Crystal, Space group, System, Theory, Remark, Result
Ca2AgFeO3Se, P4/nmm, "neutral Se vacancy defect, Se-rich conditions", DFT (r2SCAN), "Another defect let the crystal relax to a form that is 8 meV per atom lower, so the crystal is unstable at 0 K, and these numbers are for the undistorted form", unrelaxed formation energy 2.64 eV; change of net moment 0.0 μB
CaAlTaO5(110) slab, C2/c, "outermost layer O, subsurface Ca", DFT (r2SCAN), -, theoretical gap at face 4.08 eV